Relaxed structures from a DFT study of Al substituting for Co at the coincidence interface of B20 CoSi(001) with Ti-terminated TiN(111)

They can include metastable forms and reference structures, such as a clean host or a free molecule. Learned potentials proposed many of the starting structures, and made any amorphous part.

A periodic cell (AlCo71N45Si72Ti60), relaxed in r2SCAN with the first 54 atoms held:
249
Lattice="8.7644 0 0 -4.3822 13.1466 0 -0.7296 0.1152 23.0593" pbc="T T T"
N 1.45 0.997 18.618
N 7.294 0.954 18.637
N 2.917 3.534 18.581
N 0.014 3.611 18.566
N 5.823 3.569 18.634
N -1.472 6.168 18.585
N 1.44 6.208 18.599
N 4.365 6.162 18.616
N 4.38 0.949 18.683
N -2.945 8.817 18.679
N -0.006 8.824 18.674
N 2.901 8.774 18.662
N -1.475 11.44 18.699
N -4.361 11.509 18.673
N 1.457 11.472 18.734
Ti 2.895 5.268 19.647
Ti -1.435 2.768 19.661
Ti -1.472 7.897 19.737
Ti 2.973 10.552 19.706
Ti 0.004 0.122 19.779
Ti 2.877 0.099 19.753
Ti 4.371 2.693 19.843
Ti 1.453 2.789 19.82
Ti 5.835 5.296 19.815
Ti -0.015 5.352 19.8
Ti 4.337 7.865 19.83
Ti -2.953 10.542 19.849
Ti 1.444 7.903 19.906
Ti -0.01 10.596 19.942
Ti 1.472 13.241 19.915
Co -0.924 4.048 21.729
Co 3.558 4.154 21.725
Si 2.731 1.835 21.796
Si -1.687 6.347 21.818
Si 2.69 6.474 21.803
Si 6.923 1.785 21.872
Co -0.784 8.612 21.863
Co 3.519 8.699 21.856
Co -0.718 12.825 21.891
Co 3.406 12.785 21.879
Si -1.666 10.73 22
Si 2.469 10.727 22.034
Si 1.313 4.169 22.196
Si -3.056 12.839 22.184
Si 5.69 4.057 22.405
Si -3.041 8.518 22.393
Co 0.435 1.923 22.494
Co 0.453 6.366 22.608
Co 4.849 6.366 22.59
Si 1.326 8.508 22.609
Co 4.795 1.92 22.721
Co -3.926 10.729 22.677
Si 1.307 12.811 22.71
Co 0.402 10.696 22.89
Co -1.028 5.251 0.841
Co 3.334 5.259 0.802
Co 3.311 0.834 0.852
Co 7.763 0.873 0.941
Si -0.128 3.099 0.871
Si 4.188 3.122 0.883
Si -0.159 7.498 0.943
Si 4.247 7.517 0.929
Co -1.064 9.613 0.974
Co 3.349 9.647 1.015
Si 4.252 11.865 1.02
Si -0.197 11.882 1.051
Si 1.21 0.907 1.691
Si 1.214 5.282 1.663
Si 5.587 5.29 1.652
Si 5.572 0.916 1.773
Co 2.08 3.04 1.754
Co 6.482 3.05 1.768
Co -2.304 7.441 1.799
Co 2.089 7.437 1.807
Si -3.181 9.682 1.77
Si 1.2 9.668 1.862
Co -2.31 11.819 1.873
Co 2.089 11.824 1.904
Co -0.107 3.969 3.029
Co 4.269 3.979 3.024
Si 3.38 1.734 3.11
Si 7.785 1.737 3.129
Si -0.978 6.109 3.075
Si 3.398 6.113 3.075
Co -0.135 8.343 3.111
Co 4.266 8.355 3.109
Co -0.127 12.75 3.143
Co 4.277 12.751 3.135
Si -1.002 10.499 3.198
Si 3.403 10.508 3.21
Si 2.027 3.918 3.884
Si 6.425 3.914 3.873
Co 5.535 6.179 3.931
Co 1.163 1.776 3.992
Co 5.531 1.774 3.986
Co 1.152 6.164 3.951
Si -2.361 8.311 3.955
Si 2.029 8.31 3.959
Si -2.367 12.688 3.992
Si 2.021 12.689 4.004
Co -3.23 10.544 4.055
Co 1.142 10.548 4.064
Co 3.337 5.246 5.208
Co -1.013 5.251 5.211
Co 3.337 0.863 5.289
Co 7.735 0.863 5.29
Si -0.165 3.088 5.278
Si 4.207 3.089 5.273
Si -0.174 7.498 5.314
Si 4.22 7.481 5.328
Co -1.074 9.614 5.335
Co 3.346 9.626 5.335
Si -0.18 11.863 5.385
Si 4.216 11.867 5.385
Si 5.6 5.218 5.936
Si 5.583 0.888 6.141
Co 6.46 3.02 6.12
Si 1.202 5.276 6.063
Si 1.193 0.904 6.165
Co 2.093 3.039 6.152
Co 2.03 7.479 6.154
Si -3.196 9.68 6.206
Si 1.195 9.695 6.199
Co 2.075 11.817 6.248
Co -2.319 7.364 6.287
Co -2.315 11.81 6.261
Co -0.085 3.931 7.387
Co 4.357 4.06 7.387
Si -0.846 6.093 7.434
Si 3.258 6.132 7.398
Si 3.378 1.718 7.511
Co 4.287 8.301 7.509
Co -0.118 8.37 7.485
Co -0.098 12.736 7.513
Co 4.27 12.74 7.523
Si 7.792 1.701 7.569
Si -0.986 10.522 7.633
Si 3.394 10.509 7.614
Si 2.006 3.895 8.247
Co 5.555 1.75 8.342
Si 6.52 3.779 8.271
Al 5.552 6.143 8.291
Co 1.146 6.181 8.332
Co 1.12 1.802 8.434
Si 2.007 8.309 8.362
Si -2.299 8.424 8.382
Si -2.389 12.681 8.405
Si 2.06 12.687 8.419
Co 1.15 10.548 8.454
Co -3.257 10.554 8.491
Co 3.333 5.249 9.441
Co 3.329 0.855 9.631
Si 4.224 3.112 9.621
Co -1.062 5.179 9.555
Co 3.34 9.572 9.74
Si 4.154 7.458 9.821
Co -1 9.585 9.82
Co 7.734 0.846 9.855
Si -0.18 7.37 10.005
Si -0.163 11.87 9.962
Si -0.151 3.081 10.194
Si 4.222 11.764 10.168
Co 2.196 3.092 10.448
Si 1.232 5.169 10.355
Co -2.413 7.197 10.424
Si 5.451 0.987 10.492
Co 6.314 3.134 10.488
Si 5.262 5.15 10.526
Co 2.068 7.294 10.514
Si 1.265 0.943 10.561
Si -3.187 9.464 10.566
Si 1.214 9.578 10.552
Co -2.299 11.782 10.635
Co 1.987 11.876 10.631
Ti 4.39 2.704 12.443
Ti 2.922 5.332 12.419
Ti 2.912 0.093 12.516
Ti -0.035 5.397 12.497
Ti 4.373 8.029 12.475
Ti -1.496 8.07 12.536
Ti -4.392 13.149 12.54
Ti 1.415 2.689 12.603
Ti 7.309 2.659 12.589
Ti 1.445 8.033 12.635
Ti -0.009 10.637 12.55
Ti 2.907 10.582 12.567
Ti 5.894 5.392 12.739
Ti -2.941 10.665 12.714
Ti 1.488 13.166 12.706
N -0.013 1.789 13.741
N 2.922 1.836 13.673
N 5.832 1.83 13.73
N -1.432 4.413 13.699
N 1.447 4.492 13.661
N 4.379 4.46 13.669
N -0.027 7.119 13.692
N 2.917 7.105 13.691
N 5.826 7.175 13.718
N -1.475 9.765 13.745
N -0.017 12.366 13.731
N 4.362 9.727 13.765
N 1.452 9.767 13.783
N 2.932 12.316 13.794
N -2.922 12.398 13.776
Ti 1.457 0.958 14.934
Ti 4.364 0.967 14.944
Ti -0.016 3.6 14.928
Ti 2.933 3.6 14.86
Ti 5.831 3.559 14.905
Ti -1.467 6.224 14.92
Ti 1.458 6.21 14.867
Ti 4.354 6.221 14.896
Ti -2.934 8.845 14.948
Ti 2.916 8.845 14.948
Ti -0.024 8.859 14.946
Ti 7.311 0.947 14.961
Ti -1.442 11.488 14.964
Ti 1.439 11.46 14.97
Ti 4.36 11.489 14.997
N -0.005 5.349 16.148
N 2.913 5.339 16.132
N 1.467 2.715 16.157
N 4.37 2.707 16.154
N 7.293 2.706 16.163
N 5.828 5.343 16.156
N -1.474 7.969 16.188
N 1.444 7.971 16.188
N 4.369 7.965 16.181
N -2.924 10.594 16.224
N -0.012 10.591 16.23
N 2.909 10.582 16.218
N -4.385 13.224 16.205
N -1.456 13.219 16.202
N 1.442 13.217 16.215
Ti 0.007 1.826 17.406
Ti 2.916 1.833 17.418
Ti 5.825 1.817 17.423
Ti 1.443 4.447 17.357
Ti 4.392 4.444 17.402
Ti -1.48 4.471 17.406
Ti -0.002 7.085 17.418
Ti 2.904 7.092 17.42
Ti 5.818 7.081 17.431
Ti -2.932 12.33 17.434
Ti -1.466 9.727 17.486
Ti 1.436 9.721 17.487
Ti 4.375 9.71 17.47
Ti 0.006 12.332 17.508
Ti 2.906 12.357 17.474

A slab (AlCo71N45Si72Ti60, net moment 10.8 μB), relaxed in r2SCAN with the first 54 atoms held:
249
Lattice="8.7644 0 0 -4.3822 13.1466 0 0 0 34.04" pbc="T T F"
N 2.917 3.534 12.516
N 0.014 3.611 12.501
N -1.472 6.168 12.519
N 1.44 6.208 12.533
N 4.38 0.949 12.618
N 1.45 0.997 12.553
N 7.294 0.954 12.572
N 5.823 3.569 12.569
N 4.365 6.162 12.551
N -0.006 8.824 12.609
N 2.901 8.774 12.597
N 5.819 8.817 12.614
N -1.475 11.44 12.634
N 4.403 11.509 12.608
N 1.457 11.472 12.668
Ti 7.329 2.768 13.596
Ti 2.895 5.268 13.582
Ti 2.973 10.552 13.641
Ti 0.004 0.122 13.714
Ti 2.877 0.099 13.688
Ti -0.015 5.352 13.735
Ti -1.472 7.897 13.672
Ti 5.854 0.094 13.85
Ti 4.371 2.693 13.777
Ti 1.453 2.789 13.754
Ti 5.835 5.296 13.75
Ti 1.444 7.903 13.841
Ti 4.337 7.865 13.765
Ti -2.953 10.542 13.784
Ti -0.01 10.596 13.877
Si 2.731 1.835 15.731
Co -0.924 4.048 15.664
Co 3.558 4.154 15.66
Si 2.69 6.474 15.738
Si 6.923 1.785 15.807
Si -1.687 6.347 15.753
Co -0.784 8.612 15.798
Co 3.519 8.699 15.791
Co -0.718 12.825 15.825
Co 3.406 12.785 15.813
Si -1.666 10.73 15.935
Si 2.469 10.727 15.968
Si 1.313 4.169 16.13
Si -3.056 12.839 16.119
Si 5.69 4.057 16.34
Si 5.723 8.518 16.328
Co 0.435 1.923 16.429
Co 0.453 6.366 16.543
Co 4.849 6.366 16.525
Si 1.326 8.508 16.544
Co 4.838 10.729 16.612
Si 1.307 12.811 16.645
Co 4.795 1.92 16.656
Co 0.402 10.696 16.824
Ti -0.01 0.081 6.525
Ti 2.912 0.08 6.527
Ti 5.834 0.082 6.527
Ti 1.451 2.716 6.506
Ti 4.373 2.715 6.508
Ti 7.296 2.717 6.51
Ti -0.01 5.357 6.502
Ti 2.912 5.357 6.504
Ti 5.835 5.36 6.505
Ti -1.471 7.991 6.52
Ti 1.449 7.992 6.52
Ti 4.374 7.991 6.52
Ti -2.931 10.608 6.531
Ti -0.01 10.608 6.534
Ti 2.912 10.61 6.536
N -0.01 1.831 7.635
N 2.916 1.831 7.635
N 5.833 1.831 7.638
N -1.472 4.468 7.623
N 1.453 4.468 7.624
N 4.373 4.469 7.624
N -0.011 7.105 7.639
N 2.913 7.104 7.637
N 5.833 7.106 7.641
N -1.47 9.73 7.661
N 1.451 9.73 7.662
N 4.371 9.729 7.66
N 2.91 12.35 7.658
N -2.928 12.35 7.658
N -0.009 12.35 7.66
Ti -0.012 3.582 8.833
Ti 2.918 3.58 8.838
Ti 5.832 3.575 8.835
Ti -1.471 6.214 8.844
Ti 1.453 6.214 8.833
Ti 4.37 6.211 8.841
Ti 4.373 0.946 8.862
Ti 7.293 0.949 8.858
Ti 1.454 0.953 8.853
Ti -2.93 8.847 8.874
Ti -0.011 8.845 8.874
Ti 2.91 8.843 8.872
Ti -1.464 11.472 8.884
Ti 1.45 11.469 8.883
Ti 4.373 11.471 8.874
N -0.009 0.074 10.124
N 2.921 0.064 10.126
N 5.829 0.068 10.136
N 1.457 2.704 10.092
N 4.378 2.697 10.097
N 7.291 2.704 10.094
N -0.009 5.345 10.091
N 2.915 5.334 10.084
N 5.83 5.337 10.091
N -1.475 7.966 10.121
N 1.448 7.971 10.124
N 4.372 7.966 10.118
N -2.929 10.59 10.139
N 2.908 10.589 10.14
N -0.009 10.589 10.151
Ti 0.006 1.829 11.339
Ti 1.438 4.448 11.305
Ti 4.392 4.443 11.346
Ti -1.482 4.471 11.341
Ti 2.917 1.825 11.356
Ti 5.827 1.812 11.358
Ti -0.004 7.092 11.362
Ti 2.906 7.094 11.361
Ti 5.819 7.078 11.368
Ti -1.464 9.723 11.417
Ti 1.437 9.722 11.421
Ti 4.372 9.714 11.395
Ti -2.937 12.325 11.366
Ti 0.008 12.326 11.438
Ti 2.908 12.355 11.401
Co 2.56 0.958 17.848
Co -1.782 5.375 17.845
Co 2.594 5.376 17.805
Co 7.02 0.998 17.944
Si -0.875 3.224 17.879
Si 3.455 3.244 17.883
Si -0.891 7.611 17.943
Si 3.507 7.627 17.928
Co -1.81 9.732 17.967
Co 2.616 9.76 18.011
Si -0.922 12.005 18.041
Si 3.509 11.985 18.012
Si 0.466 1.039 18.703
Si 0.474 5.405 18.676
Si 4.842 5.407 18.677
Si 4.835 1.047 18.779
Co 1.346 3.161 18.759
Co 5.74 3.176 18.787
Co 1.358 7.541 18.814
Co 5.729 7.535 18.802
Si 4.843 9.792 18.774
Si 0.469 9.78 18.858
Co -3.041 11.93 18.858
Co 1.355 11.947 18.904
Co -0.843 4.103 20.044
Co 3.519 4.1 20.038
Si 2.643 1.868 20.125
Si 7.047 1.876 20.14
Si -1.722 6.222 20.119
Si 2.663 6.224 20.115
Co -0.863 8.452 20.112
Co 3.537 8.458 20.108
Co -0.871 12.881 20.126
Co 3.544 12.879 20.123
Si -1.733 10.611 20.189
Si 2.669 10.62 20.197
Si 1.29 4.052 20.924
Si 5.668 4.054 20.925
Co 0.422 1.919 20.998
Co 4.79 1.918 21.002
Co 0.418 6.277 20.99
Co 4.797 6.274 20.987
Si 1.297 8.409 20.977
Si 5.673 8.413 20.969
Co 0.411 10.664 21.049
Co 4.802 10.663 21.037
Si -3.099 12.82 20.981
Si 1.28 12.823 20.996
Co 2.606 0.997 22.291
Co 6.987 1.002 22.285
Si -0.903 3.237 22.318
Si 3.474 3.233 22.322
Co -1.776 5.364 22.272
Co 2.608 5.363 22.274
Si -0.9 7.596 22.345
Si 3.488 7.595 22.346
Co -1.779 9.74 22.316
Co 2.613 9.737 22.314
Si 3.474 11.992 22.345
Si -0.908 11.992 22.36
Si 0.462 1.046 23.135
Si 0.468 5.413 23.133
Si 4.851 5.411 23.135
Si 4.842 1.042 23.152
Co 1.335 3.179 23.197
Co 5.715 3.18 23.193
Co 1.336 7.555 23.216
Co 5.719 7.557 23.218
Si 0.47 9.789 23.167
Si 4.854 9.796 23.177
Co -3.05 11.937 23.214
Co 1.335 11.944 23.22
Si 7.031 1.875 24.541
Co -0.839 4.104 24.475
Co 3.541 4.097 24.477
Si -1.729 6.241 24.543
Si 2.654 6.237 24.543
Co -0.845 8.488 24.503
Co 3.559 8.483 24.504
Co -0.846 12.871 24.502
Co 3.53 12.873 24.472
Si 2.651 1.871 24.564
Si -1.735 10.628 24.583
Si 2.661 10.614 24.557
Si 1.285 4.046 25.35
Si -3.11 12.84 25.301
Co 0.406 1.894 25.373
Co 4.782 1.88 25.392
Si 5.664 4.034 25.356
Co 0.403 6.269 25.367
Co 4.787 6.259 25.366
Si 1.287 8.413 25.379
Si 5.682 8.424 25.382
Co 0.424 10.632 25.385
Si 1.293 12.816 25.356
Co 4.805 10.704 25.454
Co -1.742 5.335 26.64
Co 2.641 5.324 26.648
Co 2.563 0.892 26.691
Co 7.03 0.975 26.654
Co 2.645 9.706 26.673
Co -1.763 9.761 26.715
Si -0.757 11.991 26.831
Si 3.453 11.978 26.816
Si -0.863 3.226 26.915
Si 3.521 3.176 26.933
Si 3.501 7.516 26.911
Si -0.863 7.575 26.922
Co 5.706 3.131 27.491
Co 1.335 3.167 27.492
Si 4.877 5.319 27.527
Si 0.492 5.353 27.53
Co 1.317 7.509 27.499
Co 5.71 7.469 27.478
Co 1.343 11.9 27.5
Si 4.89 0.968 27.571
Si 0.417 1.089 27.57
Si 4.784 9.553 27.593
Si 0.507 9.725 27.574
Al -2.972 11.809 27.779

A slab (AlCo71N45Si72Ti60, net moment 8.4 μB), relaxed in r2SCAN with the first 54 atoms held:
249
Lattice="8.7644 0 0 -4.3822 13.1466 0 0 0 34.04" pbc="T T F"
N 2.917 3.534 12.516
N 0.014 3.611 12.501
N -1.472 6.168 12.519
N 1.44 6.208 12.533
N 4.38 0.949 12.618
N 1.45 0.997 12.553
N 7.294 0.954 12.572
N 5.823 3.569 12.569
N 4.365 6.162 12.551
N -0.006 8.824 12.609
N 2.901 8.774 12.597
N 5.819 8.817 12.614
N -1.475 11.44 12.634
N 4.403 11.509 12.608
N 1.457 11.472 12.668
Ti 7.329 2.768 13.596
Ti 2.895 5.268 13.582
Ti 2.973 10.552 13.641
Ti 0.004 0.122 13.714
Ti 2.877 0.099 13.688
Ti -0.015 5.352 13.735
Ti -1.472 7.897 13.672
Ti 5.854 0.094 13.85
Ti 4.371 2.693 13.777
Ti 1.453 2.789 13.754
Ti 5.835 5.296 13.75
Ti 1.444 7.903 13.841
Ti 4.337 7.865 13.765
Ti -2.953 10.542 13.784
Ti -0.01 10.596 13.877
Si 2.731 1.835 15.731
Co -0.924 4.048 15.664
Co 3.558 4.154 15.66
Si 2.69 6.474 15.738
Si 6.923 1.785 15.807
Si -1.687 6.347 15.753
Co -0.784 8.612 15.798
Co 3.519 8.699 15.791
Co -0.718 12.825 15.825
Co 3.406 12.785 15.813
Si -1.666 10.73 15.935
Si 2.469 10.727 15.968
Si 1.313 4.169 16.13
Si -3.056 12.839 16.119
Si 5.69 4.057 16.34
Si 5.723 8.518 16.328
Co 0.435 1.923 16.429
Co 0.453 6.366 16.543
Co 4.849 6.366 16.525
Si 1.326 8.508 16.544
Co 4.838 10.729 16.612
Si 1.307 12.811 16.645
Co 4.795 1.92 16.656
Co 0.402 10.696 16.824
Ti -0.01 0.081 6.525
Ti 2.912 0.08 6.527
Ti 5.834 0.082 6.527
Ti 1.451 2.716 6.506
Ti 4.373 2.715 6.508
Ti 7.296 2.717 6.51
Ti -0.01 5.357 6.502
Ti 2.911 5.357 6.504
Ti 5.834 5.36 6.505
Ti -1.471 7.991 6.52
Ti 1.449 7.992 6.52
Ti 4.373 7.991 6.521
Ti -2.931 10.608 6.531
Ti -0.011 10.608 6.534
Ti 2.912 10.61 6.536
N -0.01 1.831 7.635
N 2.915 1.831 7.636
N 5.833 1.831 7.638
N -1.473 4.468 7.623
N 1.453 4.468 7.624
N 4.373 4.469 7.624
N -0.011 7.105 7.639
N 2.912 7.104 7.637
N 5.833 7.106 7.642
N -1.47 9.73 7.661
N 1.451 9.73 7.662
N 4.371 9.729 7.66
N 2.91 12.35 7.658
N -2.928 12.35 7.658
N -0.009 12.35 7.66
Ti -0.013 3.582 8.833
Ti 2.917 3.58 8.838
Ti 5.832 3.575 8.835
Ti -1.472 6.214 8.845
Ti 1.453 6.214 8.834
Ti 4.37 6.211 8.841
Ti 4.373 0.946 8.862
Ti 7.293 0.949 8.858
Ti 1.454 0.953 8.853
Ti -2.93 8.847 8.875
Ti -0.011 8.845 8.874
Ti 2.909 8.843 8.872
Ti -1.464 11.472 8.884
Ti 1.45 11.469 8.883
Ti 4.373 11.471 8.874
N -0.009 0.074 10.124
N 2.92 0.064 10.126
N 5.829 0.068 10.136
N 1.457 2.704 10.092
N 4.378 2.697 10.097
N 7.291 2.704 10.094
N -0.01 5.345 10.091
N 2.914 5.334 10.084
N 5.83 5.337 10.091
N -1.475 7.966 10.121
N 1.448 7.971 10.124
N 4.372 7.966 10.118
N -2.929 10.59 10.139
N 2.908 10.589 10.141
N -0.009 10.589 10.151
Ti 0.006 1.829 11.339
Ti 1.438 4.448 11.306
Ti 4.392 4.443 11.346
Ti -1.482 4.471 11.341
Ti 2.917 1.825 11.356
Ti 5.827 1.812 11.358
Ti -0.004 7.092 11.363
Ti 2.906 7.094 11.361
Ti 5.819 7.078 11.369
Ti -1.464 9.723 11.417
Ti 1.437 9.722 11.421
Ti 4.372 9.714 11.395
Ti -2.937 12.325 11.366
Ti 0.008 12.326 11.438
Ti 2.908 12.355 11.401
Co 2.559 0.958 17.849
Co -1.781 5.374 17.845
Co 2.593 5.375 17.805
Co 7.02 0.999 17.944
Si -0.875 3.224 17.88
Si 3.454 3.243 17.884
Si -0.891 7.61 17.942
Si 3.506 7.627 17.927
Co -1.81 9.732 17.966
Co 2.616 9.761 18.011
Si -0.923 12.005 18.041
Si 3.509 11.986 18.012
Si 0.465 1.04 18.705
Si 0.473 5.403 18.676
Si 4.841 5.405 18.677
Si 4.835 1.047 18.779
Co 1.344 3.16 18.761
Co 5.74 3.176 18.788
Co 1.358 7.538 18.812
Co 5.73 7.533 18.801
Si 4.842 9.793 18.773
Si 0.469 9.779 18.857
Co -3.042 11.931 18.861
Co 1.355 11.947 18.901
Co -0.843 4.1 20.048
Co 3.518 4.099 20.039
Si 2.64 1.868 20.126
Si 7.05 1.877 20.14
Si -1.722 6.219 20.119
Si 2.662 6.223 20.114
Co -0.863 8.449 20.108
Co 3.537 8.457 20.105
Co -0.873 12.883 20.126
Co 3.546 12.881 20.124
Si -1.733 10.611 20.184
Si 2.671 10.624 20.196
Si 1.289 4.047 20.926
Si 5.668 4.053 20.926
Co 0.424 1.917 21.012
Co 4.788 1.919 21
Co 0.419 6.272 20.992
Co 4.796 6.271 20.984
Si 1.297 8.408 20.972
Si 5.673 8.411 20.963
Co 0.409 10.665 21.042
Co 4.805 10.667 21.036
Si -3.103 12.821 20.99
Si 1.28 12.823 20.992
Co 2.595 1.001 22.299
Co 6.993 0.999 22.28
Si -0.902 3.233 22.327
Si 3.469 3.233 22.322
Co -1.771 5.358 22.276
Co 2.603 5.358 22.273
Si -0.899 7.593 22.337
Si 3.487 7.595 22.338
Co -1.781 9.739 22.309
Co 2.611 9.741 22.305
Si -0.916 11.992 22.355
Si 3.487 11.996 22.36
Si 4.84 1.04 23.138
Si 0.467 5.407 23.143
Si 4.851 5.415 23.133
Si 0.46 1.039 23.18
Co 1.327 3.169 23.221
Co 5.71 3.182 23.19
Co 1.338 7.548 23.206
Co 5.722 7.553 23.207
Si 0.474 9.791 23.159
Si 4.851 9.796 23.165
Co -3.05 11.95 23.24
Co 1.337 11.943 23.206
Si 2.649 1.872 24.549
Si 7.022 1.852 24.511
Co -0.835 4.092 24.498
Co 3.547 4.104 24.475
Si -1.72 6.242 24.538
Si 2.659 6.242 24.54
Co -0.834 8.482 24.483
Co 3.549 8.483 24.488
Co -0.849 12.88 24.48
Co 3.511 12.882 24.498
Si -1.727 10.63 24.56
Si 2.657 10.635 24.569
Si 1.285 12.839 25.329
Co 4.816 1.868 25.376
Si 1.294 4.035 25.371
Si 5.677 4.032 25.358
Co 0.414 6.266 25.377
Co 4.794 6.271 25.367
Si 1.29 8.418 25.357
Si 5.681 8.419 25.366
Co 4.789 10.648 25.395
Co 0.421 10.659 25.363
Si -3.15 12.816 25.412
Co 0.335 1.877 25.507
Co 2.656 0.969 26.626
Co 2.665 5.346 26.642
Co -1.751 5.371 26.643
Co -1.706 9.719 26.656
Co 2.645 9.691 26.67
Si 3.575 3.224 26.875
Si -0.845 7.573 26.925
Si 3.537 7.569 26.923
Si -0.814 11.95 26.89
Al 7.09 1.03 27.034
Si -0.781 3.383 26.992
Si 3.606 11.737 27.101
Co 1.406 11.994 27.417
Co 5.771 3.099 27.481
Co 1.397 3.185 27.523
Si 4.884 5.349 27.531
Co 1.34 7.539 27.496
Co 5.724 7.507 27.493
Si 0.506 9.747 27.515
Co -2.987 11.875 27.508
Si 4.708 0.976 27.623
Si 0.554 5.404 27.573
Si 4.938 9.68 27.568
Si 0.761 0.977 27.779
